VCr2S2Te4, isolated sheet | PBEsol | magnetic moment per atom 0.17 μ_B/atom
(100) PbCaO2 surface in Pmma, No. 51, 7.4 Å slab | LAK | ionization potential 3.40 eV
(11-20) HfNiSi4 surface in R-3m, No. 166, 5.5 Å slab | PBEsol | average DOS within approximately ±0.2 eV of the Fermi level 0.508 states/eV per atom
CsNiCl3 in P63/mmc, (11-20) surface, 14.2 Å film | vdW-DF2 | maximum local spin moment 1.429 μB
Hf3ZrTe3S2Se3 in Cm | r2SCAN+D3(BJ) | energy relative to the composition-weighted average of Hf3ZrS5Se3 and Hf3ZrTe5Se3 in their Cm forms 4.958 meV/atom
ordered W0.5Mo0.5Te2 in P-6m2, No. 187, neutral tungsten self-interstitial, relative to the pure elements, supercell of 24 atoms | optB88-vdW (remark: doubtful: it includes the strain energy of another functional's geometry) | formation enthalpy 3.00 eV
Cd2GeSiO6 in R3 | SevenNet-0+D3(BJ) (machine-learned potential) | B0 165 GPa
AlB2P3 in Cmc21, No. 36, silicon atom occupying an aluminum lattice site, 1/12 substitution | PBE | energy of substitution 1.37 eV